Computed values

| compound | case | method | remark | 2D elastic tensor component C11 of one layer [N/m] | 2D elastic tensor component C12 of one layer [N/m] |
|---|---|---|---|---|---|
| MoSSe homobilayer with atomic sequence Se-Mo-S-S-Mo-Se from the bottom, on the sliding pathway from AbA BcB to AbA CaC | +2% equibiaxial strain, bottom-up stacking notation, uppercase anions | LDA | not checked against measurements | 116.5 | 26.4 |
| sliding parallel MoSi2N4 bilayer, from AbBcBbA BcCaCcB to AbBcBbA CaAbAaC stacking | under 1 GPa of vertical compressive stress, atomic planes lettered upward, capitals mark anions | LDA | not checked against measurements | 560.1 | 168.8 |